Simulation summary

Within r2SCAN, Al on Mg's site next to Na on Mg's site in MgO (space group Fm-3m) (charge 0, atom: Al with 6 O at 1.94 to 2.01 Å, part of the defect) is found to have a net Bader charge on Al in the ground state of 2.51 e. Within LAK on r2SCAN geometries, an In atom (bonded to 5 O; to 6 O without the defect; 3.66 Å from the defect) at an O vacancy (charge 0; the missing O was bonded to 3 In and 1 Zn; nearest metals In at 1.6 Å, Zn at 1.8 Å, In at 2.0 Å, In at 2.9 Å and In at 3.7 Å) in amorphous In-Zn mixed oxide with a molar In-to-Zn ratio of 2:1 (remark: such values missed their lab check, which had only other elements; a learned potential made the glass; includes a lasting rearrangement of the glass) is found to have a ¹¹⁵In nuclear quadrupole coupling constant (C_Q) of -89 MHz. the transition state for inward diffusion of F at TiSi(210) with mixed Si/Ti termination (axes b < c < a, the most weakly bound atom of an adsorbed layer of 10.3 F atoms/nm² (10 per cell), with the others left on the surface, between its most stable site up to 2.15 Å deep and that 2.15 to 4.3 Å deep) was studied in rev-vdW-DF2, where its height of F relative to the top atomic plane of the clean surface equals -3.03 Å, its nearest F–Si separation equals 1.83 Å, its nearest F–Ti separation equals 2.02 Å, its distance between F and its nearest F neighbour in the adsorbed layer equals 4.77 Å and its Bader net atomic charge Q(F) equals -0.95 e. The bound P–vacancy pair, with the vacancy on the Ru site, in ruthenia (space group No. 136) was studied in r2SCAN (remark: not checked against measurements; run without spin, though r2SCAN would give the crystal moments), where its log10 of the vacancy concentration per host atom required to trap 50% of the P at 100 °C equals -74.6, its log10 of the vacancy concentration per host atom required to trap 50% of the P at 400 °C equals -41.5 and its log10 of the vacancy concentration per host atom required to trap 50% of the P at 800 °C equals -26.1. Within rev-vdW-DF2, nickel complex Ni(cyclo[CCHCHCHCH])(NO) on Al-terminated NiAl(100) (remark: this method missed its lab check; an adsorbate's ring lies on the surface, and has nearly left its metal; some starts fell apart, so it may be short-lived) is found to have a formation energy w.r.t. Ni(s) + CH4(g) + NH3(g) + H2O(g) + H2(g) of 5.62 eV. The band of the antisymmetric deformation of CH3 bonded to Si (6 modes per cell) at the reacting site after the step O-H* + SiMe3(NMe2) → O-SiMe3* + HNMe2 on β-Si3N4(0001) covered with OH (6.0 nm⁻²) and NH (6.0 nm⁻²) (slab model with a cell area of 1.5 nm²) was studied in PBEsol (remark: not checked against measurements; the product may have lower forms; rough, from few k-points), where its IR intensity per cell summed over both in-plane directions equals 12 km/mol. 4H-SiC(000-1), with one H on each top C atom, after replacing 1.0 H per nm² by Br (0.98 nm² cell) was studied in r2SCAN+rVV10 (remark: from a provisional projection; on the hexagonally stacked one of this polytype's two terraces), where its initial-state average ICOHP of the back bonds to Si left unbroken, for surface C that gains 1 added Br neighbors equals -7.27 eV and its final-state average ICOHP of the unbroken back bonds to Si of surface C atoms having 1 added Br neighbors equals -7.22 eV. In-site Au (Au_In) in bixbyite diindium trioxide (space group No. 206) (In site type: 6 × O at mean 2.18 Å, spin polarization 0 μB at q = +2 and 1 μB at q = +1) was studied in r2SCAN (remark: one charge is never the lowest (negative U); this method missed its lab check), where its (+2/+1) double donor level above the valence band equals 0.83 eV and its (+2/+1) double donor level below the conduction band equals 0.84 eV. Within transition-state theory on r2SCAN+rVV10, the reaction Sn-O + H2 → Sn-H + H-O of one molecule with one Sn-O bond in amorphous SnO2 (at one 2.05 Å bond picked for a low transition state, with the attacked Sn bonded to 5 O, and the leaving O to 3 Sn at angles of 102° and 131° to the bond) (remark: not checked against measurements; a learned potential made the glass; other bonds change too; may be several orders of magnitude too high; the search is unsure in glasses with a metal; reducing the cations instead may be far more favourable; the H passes by way of another atom; the attacked bond doesn't fully break; no tunnelling or back reaction) is found to have a base-10 logarithm of the unimolecular rate constant in s⁻¹ for reaction of the pre-reactive complex at 25 °C of 10.7 and a log₁₀ k_eff (effective rate per bond in s⁻¹, equilibrium with 1 bar gas, 25 °C) of -3.2. A Zr–Y defect pair (Zr_Al–Y_Al) in α-aluminum(III) oxide (space group No. 167) (charge 0, spin 1/2, about C3 symmetry, nucleus: Zr with 6 O at 2.05 to 2.16 Å, part of the defect and with the most spin) was studied in PBEsol on HSE06 geometries (remark: not checked against measurements), where its CQ(⁹¹Zr) equals 2.38 MHz. the transition state of the gas-phase addition W((CH3)3CN)2(N(CH3)2)2 + NH3 → W((CH3)3CNH)((CH3)3CN)(N(CH3)2)2(NH2) (singlet PES) was studied in ωB97X-D3(BJ), where its H···N separation in the bond undergoing cleavage equals 1.34 Å, its Mayer bond index of the breaking H···N bond equals 0.42, its r_W–N (forming bond) equals 2.34 Å, its BO_Mayer(W–N) of the forming bond equals 0.48, its r_H–N (forming bond) equals 1.25 Å and its BO_Mayer(H–N) of the forming bond equals 0.47. the aqueous equilibrium [Cu(NO3)2(H2O)4] + NO3⁻ ⇌ [Cu(NO3)3(H2O)2]⁻ + 2 H2O (ligand, in any protonation state: nitrate) was studied in ωB97M-V/SMD//B3LYP-D4 with no outer waters (remark: this method missed its lab check; the method's mean absolute error on like measurements is 9.3 log units), where its log K for binding at 25 °C equals 2.1 and its standard reaction free energy ΔG° at 25 °C equals -11.8 kJ mol⁻¹. A F–Ca defect pair (F_i–Ca_Ga) in wurtzite gallium mononitride (charge -1, C1 symmetry, local vibrational mode: the 4th highest of 9, mostly of atoms other than the defect's F, in a phonon gap) was studied in r2SCAN (remark: its lab check passed, but had no case like this), where its ω_harm equals 506 1/cm and its harmonic LVM frequency for ¹⁵N instead of ¹⁴N at one nitrogen located 2.42 Å from the defect fluorine equals 494 1/cm. Within rev-vdW-DF2, an ordered monolayer of the carboxylic acid C7HF5O2 (R-COOH → RCOO* + ½ H2, R = pentafluorophenyl) on Ru(0001) (clean surface) (3.17 molecules/nm², 2 per cell) (remark: this kind of calculation missed its lab check; such tilts were far too large) is found to have an average chain tilt angle with respect to the surface normal of 5 degrees. Within optB88-vdW//rev-vdW-DF2, the decomposition of *HCOOH to *HCO and *OH on (CH3)3CN-modified Mo(110) ((CH3)3CN coverage 2.9 nm⁻²) (periodic surface cell of 1.75 square nanometres) (remark: not checked against measurements) is found to have a reaction energy with each species adsorbed separately of -1.51 eV. Within BEEF-vdW on rescaled rev-vdW-DF2 geometries, outward diffusion of N at the Co/Si-terminated CoSi(100) surface (the most weakly bound atom of an adsorbed layer of 5.1 N atoms/nm² (4 per cell), with the others left on the surface, from its most stable site 2.15 to 4.3 Å deep to that up to 2.15 Å deep) (remark: not checked against measurements; the saddle leads to a state with another adatom moved; not the effective barrier, as the route passes a lower minimum that would trap the atom) is found to have an ETS − EIS without zero-point energy of 0.94 eV.